Cd5ZnBe2S8 (#5)
functional: hybrid DFT (HSE06)
average nearest-neighbor distance at the 4-coordinate Cd site: 2.540 Å

CdAl3La4 (#12)
functional: DFT (r2SCAN)
average nearest-neighbor distance at the 4-coordinate Cd site: 2.848 Å